Simulation summary

At the ωB97X-D3(BJ) level, gaseous PhSH⁺ (doublet, cation of: benzenethiol) shows a C-S bond length of 1.688 Å, a S-H bond length of 1.348 Å, a shortest C-C bond length of 1.376 Å, a longest C-C bond length of 1.434 Å and a C-H bond length of 1.093 Å. At the harmonic transition-state theory on optB88-vdW//rev-vdW-DF2 level, CCHCHC* → CHCHC* + C* on Ru(10-11) (remark: the same calculation in rev-vdW-DF2 missed its lab check on barriers) shows a log10 of the forward rate constant in s⁻¹ (200 °C) of -1.3, a log10 of the forward rate constant in s⁻¹ (300 °C) of 1.2, a log10 of the forward rate constant in s⁻¹ (400 °C) of 3.0 and a log10 of the backward rate constant in s⁻¹ (300 °C, per site at unit coverages) of -0.4. At the PBEsol on r²SCAN geometries level, interstitial In in a-Si:H with 10 at.% H (charge state q = +2, electron chemical potential at midgap, average over the cells' most stable sites) (remark: not checked against measurements; a learned potential made the glass; charge or spin leaves the guest in some cells; the glass settled further in some cells) shows a solution energy (against bulk In) of 0.92 eV and a solution energy (against a free In atom) of -1.80 eV. According to r²SCAN+rVV10, a free-standing Hf0.5Zr0.5O2 slab (parent phase: non-polar orthorhombic Pbcn, orientation: (010), cation layers: 6) (orientation given in the axes of a 4.9 × 5.7 × 5.2 Å cell, Hf planes alternating with Zr planes, 2 H2O per surface, in-plane cell area 26 Å²) (remark: not checked against measurements; it may have no barrier to the lower form; sensitive to the arrangement of H; only metastable) has a mean bond length in cation layer 1 (counted from the face with the higher vacuum level) of 2.085 Å, a mean bond length in cation layer 2 (counted from the face with the higher vacuum level) of 2.089 Å, a mean bond length in cation layer 3 (counted from the face with the higher vacuum level) of 2.089 Å, a mean bond length in cation layer 4 (counted from the face with the higher vacuum level) of 2.089 Å, a mean bond length in cation layer 5 (counted from the face with the higher vacuum level) of 2.088 Å and a mean bond length in cation layer 6 (counted from the face with the higher vacuum level) of 2.087 Å. According to HSE06, an N atom (bonded to 3 Si at 1.75 to 1.79 Å; 1.8 Å from the defect's centre; 1.3 Å into the amorphous Si3N4 from the interface) at a Si dangling bond (backed by three N) (charge 0; spin moment 1 μB; 2.4 Å into the amorphous Si3N4 from the interface) in a stack of SiO2 on Si3N4 (model 2) (remark: one small model of the interface) has an intrinsic-atomic-orbital (IAO) charge of N (ground state) of -1.08 e. According to r²SCAN+rVV10, (Sc, Ta) co-doped monoclinic ZrO2 (P21/c) with 6.25% Sc and 6.25% Ta on the cation sites (zero pressure, one Zr28Sc2Ta2O64 SQS) has a density of 6.024 g/cm³ and an effective polar phonon frequency of 348 cm-1. According to ωB97M-V//ωB97X-D3(BJ), gaseous Zn(OEt)2 (name: diethoxozinc) has a change in the cation's energy on relaxing from the neutral's geometry of -0.35 eV. At the TASK on r²SCAN+rVV10 geometries level, an MFM capacitor at V = 0 (film: Pca21 Hf0.5Zr0.5O2 (001), both electrodes: TiN (111) with Ti termination) (t = 8 cation layers, ordered alloy, B1 TiN strain-matched to the film, abrupt monodomain model, P = 0 for cubic fluorite, 1/2 excess O per outermost cation at the top interface, P pointing from top to bottom) (remark: not checked against measurements; the film became distorted at an interface; the reference film became distorted at an interface) shows a shift of the top interface's electron barrier from the stoichiometric interface's of -0.26 eV. According to PBEsol (partly with r²SCAN force constants) + T-matrix and Boltzmann transport, W on a lattice site (WC) in C (carbon) [Fd-3m] (charge q = 0, 2S = 2) (remark: the same calculation in r2SCAN missed its lab check; leaves out scattering by the defect's spin or reorientation; from a small supercell, whose images affect the defect strongly) has a lattice thermal conductivity at 300 K (1e17 defects/cm³) of 2300 W/(m K), a lattice thermal conductivity at 300 K (1e18 defects/cm³) of 2120 W/(m K), a lattice thermal conductivity at 300 K (1e19 defects/cm³) of 1370 W/(m K) and a lattice thermal conductivity at 300 K (1e20 defects/cm³) of 403 W/(m K). At the ωB97M-V//ωB97X-D3(BJ) level, the unimolecular decomposition of isolated PH2(CF3)⁺ to H and a rearranged PH(CF3)⁺ ion (remark: not checked against measurements) shows a dissociation energy at 0 K of 1.49 eV. According to transition-state theory on optB88-vdW//r²SCAN+rVV10, pentakis(dimethylamido)tantalum adsorbed on a full inhibitor layer of acetic acid (bound by AcOH → C2H3O2* + ½ H2; 6.7 per nm²) on clean Cu(111) surface (surface cell area 1.48 nm², p = 10 Pa) (remark: not checked against measurements; with estimated vibrations) has a log10 of the equilibrium fractional coverage by the intact molecule, ignoring reactions (250 °C) of -9.2. According to r²SCAN on r²SCAN+rVV10 geometries, a surface N atom (bonded to 2 Si, and to Hf of the adsorbate; 1.4 Å below the adsorbate-free surface's top heavy atom) beside the adsorbed product of the step N-H* + Hf(OMe)4 → N-Hf(OMe)3* + MeOH on (0001) surface of β-Si3N4 with NH2 and NH coverages of 6.0 and 6.0 nm⁻² (coverage = 0.67/nm2) (remark: the product may have lower forms) has a Bader charge of N (ground state) of -2.17 e and a Bader charge of N (with the core hole, counting its charge) of -1.64 e. At the r²SCAN level, an O atom (bonded to 4 Zn; 3.31 Å from the defect) at an O vacancy holding two H (charge +2; as one H on metal and a hydroxyl; the missing O was bonded to 4 Zn; nearest metals Zn at 2.1 Å, Zn at 2.2 Å, Zn at 2.3 Å, Zn at 2.8 Å and Zn at 3.7 Å) in amorphous oxide of Ga and Zn in the atomic ratio 1:5 (remark: such values missed their lab check; a learned potential made the glass) shows a quadrupole coupling C_Q of ¹⁷O of 1.94 MHz and a field-gradient asymmetry η of 0.66. At the PBEsol ΔSCF on HSE06 geometries level, a Si atom (bonded to 1 P at 2.30 Å and 3 Si at 2.36 to 2.41 Å; bonded to the added P; 2.1 Å into the Si from the interface) at a Si dangling bond (backed by three Si, a centre of the Pb family) with P in place of the Si (charge 0; 0.8 Å into the Si from the interface) in a stack of Si(001)–SiO2 interface model 3 (remark: atoms' shifts narrowly missed their lab check; one small model of the interface; the frozen core made Si's shifts 12% too large in test molecules) shows a core-level Si 2p binding-energy shift (relative to the same atom without the defect) of 0.32 eV, an initial-state part of the Si 2p shift (relative to the same atom without the defect) of 0.33 eV and a final-state (screening) part of the Si 2p shift (relative to the same atom without the defect) of -0.01 eV. At the r²SCAN+rVV10 level, the etch step (*Si)(*SiH)2SiF + HCl(g) → (*SiH)2SiClF + *SiH (HCl breaking the Si-Si back bond) on Si(110) with a monolayer of H (one on each outermost Si atom) (computational cell spanning 1.25 nm² in the surface plane) shows a change in the cell's outward dipole (at the transition state, from the surface before the step) of -0.17 e Å, a Hirshfeld charge of the reacting Cl atom (at the transition state) of -0.04 e, a Hirshfeld charge of the reacting H atom (at the transition state) of 0.00 e and a change in the cell's outward dipole (with the products adsorbed, from the surface before the step) of -0.16 e Å. At the LAK + defect scattering theory level, a vacancy on the Pd sublattice (VPd) in AlPd [P213] (remark: not checked against measurements) shows a residual resistivity in the dilute limit of 11.8 μΩ cm per at.%. According to rev-vdW-DF2//r²SCAN+rVV10, the reaction In(SCH3)3* + 3 H* (on O) → In vacancy holding 3 H + In(SCH3)3(g) at a top In atom (originally bonded to 5 O) on bare bixbyite In2O3(111) (1.78 nm² cell) (remark: not checked against measurements; a state may be metastable) has a desorption energy of the etch product of 2.84 eV. According to rev-vdW-DF2, MoOBr_ads on molybdenum (111) has a shortest bond from adsorbate Mo to surface Mo of 2.53 Å, a shortest bond from adsorbate Br to surface Mo of 2.63 Å, a shortest bond from adsorbate O to surface Mo of 2.06 Å, a Mo-Br bond length within the adsorbate of 2.57 Å and a Mo-O bond length within the adsorbate of 1.96 Å. According to r²SCAN+rVV10, one Ar atom in amorphous sp²-BN (most favorable site in one cell, center to nearest glass atom 3.15 Å before insertion, shortest contact after insertion 3.16 Å for Ar–B, no thermal motion) (remark: the glass is a bond-switching model) has a Bader charge of Ar of -0.02 e, a largest displacement of an atom of the glass of 0.04 Å and a strain energy of the glass of 0.01 eV. At the rev-vdW-DF2//r²SCAN+rVV10 level, the reaction [C2H3O2]* + Mo(MeCp)(CO)2(NO) → [C2H3O2]Mo(MeCp)(CO)(NO)* + CO (Mo(MeCp)(CO)2(NO) = dicarbonyl(methylcyclopentadienyl)(nitrosyl)molybdenum) at a full inhibitor layer of acetic acid (bound by AcOH + OH* → C2H3O2* + H2O; 5.4 per nm²), less one molecule per cell, on amorphous Al2O3 with 7.2 OH per nm² (1.11 nm² cell) (remark: not checked against measurements; one patch of a glass that a learned potential made; the reference layer relaxed to a lower form; the slab has a lower form) shows a reaction energy (from the separated reactants to the adsorbed products) of 0.60 eV and a reaction energy (from the separated reactants to the separated products) of 0.78 eV. According to scalar-relativistic r²SCAN, an isolated pair of neutral Tc and I atoms (lowest electronic state found, relative to the separate atoms) (remark: not checked against measurements) has an interaction energy (0.8 Å apart) of 642.9 eV, an interaction energy (0.9 Å apart) of 408.4 eV and an interaction energy (1 Å apart) of 267.1 eV. According to ωB97M-V/SMD//B3LYP-D4, aqueous-phase scission of the silicon–oxygen bond in Si(OH)3-OSi(OH)3 (a molecular model for SiO2) by the F⁻ ion (2 additional explicit H₂O, etchant at 1 mol L⁻¹, associative reaction path) (remark: this method missed its lab check) has an electronic energy of the reactant complex relative to the separated reactants of -93.9 kJ/mol, an electronic energy of the first transition state relative to the separated reactants (Si-F forms) of -63.1 kJ/mol, an electronic energy of the intermediate relative to the separated reactants (adduct) of -87.0 kJ/mol, an electronic energy of the second transition state relative to the separated reactants (Si-O breaks) of -41.5 kJ/mol and an electronic energy of the product complex relative to the separated reactants of -63.1 kJ/mol. At the LAK on r²SCAN geometries level, InP (F-43m) with Se on 1.56% of the P sites (3.1×10²⁰ cm⁻³) (periodic array of neutral dopants, at the undoped r2SCAN+rVV10 lattice, no spin-orbit coupling) (remark: not checked against measurements) shows a band velocity relative to the undoped band's (corrected for the array's band folding, at the Fermi surface) of 0.98, a spectral weight kept by the unfolded band (at the Fermi surface) of 98 %, a share of the band on Se (at the Fermi surface) of 3.0 % and a share of the band on the replaced atom before doping (at the Fermi surface) of 0.6 %. At the detailed balance with unit sticking on rev-vdW-DF2 level, CH3NCH2 adsorbed on the Ni/Si-terminated NiSi(111) surface (remark: this method missed its lab check on binding energies) shows a log10 of the desorption rate constant in s⁻¹ (200 °C) of -6.8, a log10 of the desorption rate constant in s⁻¹ (300 °C) of -2.4 and a log10 of the desorption rate constant in s⁻¹ (400 °C) of 0.6. According to transition-state theory on ωB97M-V//r²SCAN+rVV10, the reaction [C2H3O2]* + Ru(dmbd)(CO)3 → [C2H3O2]Ru(dmbd)(CO)2* + CO (Ru(dmbd)(CO)3 = tricarbonyl(2,3-dimethylbutadiene)ruthenium) at a full inhibitor layer of acetic acid (bound by AcOH + OH* → C2H3O2* + H2O; 3.4 per nm²) on a-SiO2 with an OH site density of 4.1 sites/nm² (surface cell area 1.45 nm², p = 10 Pa) (remark: not checked against measurements; an unconfirmed saddle; one patch of a glass that a learned potential made; the slab has a lower form; with estimated vibrations) has a log10 of the net rate per site in s⁻¹, ignoring competing reactions (150 °C) of -11.2, a log10 of the net rate per site in s⁻¹, ignoring competing reactions (250 °C) of -9.2 and a log10 of the net rate per site in s⁻¹, ignoring competing reactions (350 °C) of -7.7. At the binary-encounter-Bethe (BEB) theory on Hartree-Fock orbitals with an ωB97M-V threshold level, gaseous Y(iPr-fmd) (name: (N,N'-diisopropylformamidinato)yttrium) (remark: not checked against measurements; Hartree-Fock's electronic state may differ from DFT's) shows an electron-impact ionization rate coefficient (Maxwellian electrons, kT = 2 eV) of 7.7e-15 m³/s, an electron-impact ionization rate coefficient (Maxwellian electrons, kT = 3 eV) of 2.5e-14 m³/s, an electron-impact ionization rate coefficient (Maxwellian electrons, kT = 5 eV) of 7.8e-14 m³/s and an electron-impact ionization rate coefficient (Maxwellian electrons, kT = 10 eV) of 2.5e-13 m³/s. According to ωB97M-V//ωB97X-D3(BJ), the gas-phase fragmentation of precursor ion [CHF2CHF]⁻ (a loose complex) to product ion [C2HF3]⁻ by neutral loss of H (parent molecule: 1,2,2-trifluoroethyl radical) (remark: not checked against measurements) has a dissociation energy at 0 K of 4.29 eV. According to CCSD(T)//ωB97X-D3(BJ), the gas-phase ion-pair formation e⁻ + CdMe2 → CdMe⁺ + CH3⁻ + e⁻ (remark: not checked against measurements) has a thermochemical threshold energy at 0 K of 9.67 eV. According to HSE06-D3(BJ)//r²SCAN+rVV10, the reaction MoOF4 → MoOF3* + F* on (0001) surface of wurtzite CoO bearing 5.7 bridging OH groups per square nanometre, representing cobalt native oxide (cell footprint 1.40 nm²) (remark: r2SCAN+rVV10 missed its lab check on barriers; a higher saddle may lie on the way; includes a rearrangement of the surface; other bonds change too) has an activation barrier (from the adsorbed state) of 0.75 eV. According to TASK, interstitial hydrogen near the interface between amorphous HfO2 and the underlying amorphous InGaZn4O7 (5.8 Å from interface 2 in a-HfO2, bonded to 1 O for q = +1 and to 2 Hf for q = -1) (remark: one site in one model; a metastable level in HSE06; the same calculation in HSE06 missed its lab check) has a transition level above valence band of amorphous InGaZn4O7 (0/-1) of 1.31 eV. At the LAK on r²SCAN geometries level, an O atom (bonded to 3 In and 1 Zn; 3.15 Å from the defect) at an O vacancy holding one H (charge -1; as H on metal; the missing O was bonded to 3 In and 1 Zn; nearest metals In at 2.0 Å, In at 2.1 Å, Zn at 2.3 Å, In at 2.5 Å and Zn at 3.3 Å) in a-InGaZnO (In:Ga:Zn = 2:1:1) (remark: such values missed their lab check; a learned potential made the glass; it may ionize in a larger cell; metals trap two of the electrons, and in HSE06 such forms are almost never as stable as charge +1; includes a lasting rearrangement of the glass) shows a quadrupole coupling C_Q of ¹⁷O of 2.33 MHz. At the LAK on r²SCAN geometries level, a Zn atom (neighbours O at 1.94, 2.00, 2.06 and 2.20 Å; nearest metal Zn at 3.11 Å; 2.09 Å from the defect) at an O vacancy (charge +1; the missing O was bonded to 2 In and 2 Zn; nearest metals Zn at 1.8 Å, In at 2.0 Å, Zn at 2.1 Å, In at 2.4 Å and Ga at 3.4 Å) in amorphous InGaZnO4 (cooled at 270 K/ps) (remark: a learned potential made the glass; it may ionize in a larger cell; this form is never the stable one in HSE06) shows a net s spin on the atom (in its PAW sphere) of 0.013 electrons, a net p spin on the atom (in its PAW sphere) of 0.008 electrons and a net d spin on the atom (in its PAW sphere) of 0.007 electrons.